r2SCAN+U shifted to the HSE06 gap predicts that triclinic CoBiBaO4 in P-1, #2 has a direct optical absorption onset E_onset at 1 μm⁻¹ of 3.65 eV, a computed absorption onset energy minus bandgap of 0.03 eV, a direct optical absorption onset E_onset at 10 μm⁻¹ of 4.09 eV, a direct contribution to the absorption coefficient at 589 nm of 0.00 per μm and a η_max of an ideal 0.5 μm thick solar cell (direct transitions only) of 0.6 %.
r2SCAN+rVV10 shifted to the HSE06 gap gives orthorhombic ReO2Cl3 in Pnnm, #58 a direct optical absorption onset E_onset at 1 μm⁻¹ of 3.12 eV, a computed absorption onset energy minus bandgap of 0.01 eV, a direct optical absorption onset E_onset at 10 μm⁻¹ of 3.26 eV, a direct contribution to the absorption coefficient at 589 nm of 0.00 per μm and a η_max of an ideal 0.5 μm thick solar cell (direct transitions only) of 3.3 %.
r2SCAN+rVV10 shifted to the HSE06 gap predicts that triclinic C4H6N4O8 in P-1, #2 has a direct optical absorption onset E_onset at 1 μm⁻¹ of 5.28 eV, a computed absorption onset energy minus bandgap of 0.10 eV, a direct optical absorption onset E_onset at 10 μm⁻¹ of 5.52 eV, a direct contribution to the absorption coefficient at 589 nm of 0.00 per μm and a η_max of an ideal 0.5 μm thick solar cell (direct transitions only) of 0.0 %.
r2SCAN+rVV10 shifted to the HSE06 gap gives tetragonal Ga2Ba4Te2S5 in P4/mbm, #127 a direct optical absorption onset E_onset at 1 μm⁻¹ of 3.40 eV, a computed absorption onset energy minus bandgap of 0.48 eV, a direct optical absorption onset E_onset at 10 μm⁻¹ of 3.69 eV, a direct contribution to the absorption coefficient at 589 nm of 0.00 per μm and a η_max of an ideal 0.5 μm thick solar cell (direct transitions only) of 1.8 %.
r2SCAN shifted to the HSE06 gap predicts that tetragonal KCs2IF8 in I-4m2, #119 has a direct optical absorption onset E_onset at 1 μm⁻¹ of 5.57 eV, a computed absorption onset energy minus bandgap of 0.02 eV, a direct optical absorption onset E_onset at 10 μm⁻¹ of 5.57 eV, a direct contribution to the absorption coefficient at 589 nm of 0.00 per μm and a η_max of an ideal 0.5 μm thick solar cell (direct transitions only) of 0.0 %.
r2SCAN+U shifted to the HSE06 gap predicts that MnTiF6 in R-3 has a direct optical absorption onset E_onset at 1 μm⁻¹ of 3.94 eV, a computed absorption onset energy minus bandgap of 0.00 eV, a direct optical absorption onset E_onset at 10 μm⁻¹ of 3.99 eV, a direct contribution to the absorption coefficient at 589 nm of 0.00 per μm and a η_max of an ideal 0.5 μm thick solar cell (direct transitions only) of 0.1 %.
r2SCAN shifted to the HSE06 gap + spin-orbit coupling predicts that trigonal BiScP2O8 in P-3m1, #164 has a direct optical absorption onset E_onset at 1 μm⁻¹ of 4.25 eV, a computed absorption onset energy minus bandgap of 0.03 eV, a direct optical absorption onset E_onset at 10 μm⁻¹ of 4.40 eV, a direct contribution to the absorption coefficient at 589 nm of 0.00 per μm and a η_max of an ideal 0.5 μm thick solar cell (direct transitions only) of 0.0 %.
r2SCAN shifted to the HSE06 gap predicts that monoclinic Cu5SnO10B2 in P21/c, #14 has a direct optical absorption onset E_onset at 1 μm⁻¹ of 3.58 eV, a computed absorption onset energy minus bandgap of 0.18 eV, a direct optical absorption onset E_onset at 10 μm⁻¹ of 3.81 eV, a direct contribution to the absorption coefficient at 589 nm of 0.00 per μm and a η_max of an ideal 0.5 μm thick solar cell (direct transitions only) of 1.0 %.
r2SCAN+rVV10 shifted to the HSE06 gap gives trigonal TiNaKBr6 in P312, #149 a direct optical absorption onset E_onset at 1 μm⁻¹ of 2.88 eV, a computed absorption onset energy minus bandgap of 0.03 eV, a direct optical absorption onset E_onset at 10 μm⁻¹ of 2.96 eV, a direct contribution to the absorption coefficient at 589 nm of 0.00 per μm and a η_max of an ideal 0.5 μm thick solar cell (direct transitions only) of 5.9 %.
r2SCAN+U shifted to the HSE06 gap predicts that trigonal CsFeS2O8 in P-3, #147 has a direct optical absorption onset E_onset at 1 μm⁻¹ of 3.83 eV, a computed absorption onset energy minus bandgap of 0.11 eV, a direct optical absorption onset E_onset at 10 μm⁻¹ of 3.91 eV, a direct contribution to the absorption coefficient at 589 nm of 0.00 per μm and a η_max of an ideal 0.5 μm thick solar cell (direct transitions only) of 0.3 %.
r2SCAN shifted to the HSE06 gap predicts that tetragonal AlSr3O4F in I4/mcm, #140 has a direct optical absorption onset E_onset at 1 μm⁻¹ of 6.34 eV, a computed absorption onset energy minus bandgap of 0.42 eV, a direct optical absorption onset E_onset at 10 μm⁻¹ of 7.16 eV, a direct contribution to the absorption coefficient at 589 nm of 0.00 per μm and a η_max of an ideal 0.5 μm thick solar cell (direct transitions only) of 0.0 %.
r2SCAN shifted to the HSE06 gap gives RbHfF5 in Cmce a direct optical absorption onset E_onset at 1 μm⁻¹ of 9.51 eV, a computed absorption onset energy minus bandgap of 0.40 eV, a direct optical absorption onset E_onset at 10 μm⁻¹ of 9.88 eV, a direct contribution to the absorption coefficient at 589 nm of 0.00 per μm and a η_max of an ideal 0.5 μm thick solar cell (direct transitions only) of 0.0 %.